DFT results

crystal & space group & system & theory & remark & result \\
\hline
Cu$_{2}$HgPbS$_{4}$ & No. 121 & - & r²SCAN+SOC & - & calculated band gap 0.00 eV \\
HITeTi & No. 160 & - & rVV10 & - & mean electron effective mass 0.89 electron masses \\
ordered Rb$_{0.5}$K$_{1.5}$NaAs & No. 156 & -2% [11$\bar{2}$0] uniaxial strain & r²SCAN & - & volume 32.9 Å³ per atom \\
Cs2KCu3As2 & R-3m & - & PET-OMat-S (machine-learned potential) & - & volume 30.2 Å³ per atom \\
As$_{2}$Ba$_{2}$Ca$_{2}$O & No. 139 & - & WC & - & mean electron effective mass 0.16 electron masses \\
Tl2Au2Se3S & Amm2 & - & r²SCAN & without LO-TO splitting & highest zone-center phonon frequency 305 cm⁻¹ \\
GeNiSn$_{2}$Sr & No. 107 & - & r²SCAN+rVV10 & - & calculated band gap 0.00 eV \\
Al$_{4}$AsB$_{2}$P$_{5}$ & No. 156 & +0.75% biaxial strain parallel to (0001) & r²SCAN & - & energy relative to the unstrained cell 1.254 meV/atom; mean in-plane stress, positive in tension 1.468 GPa \\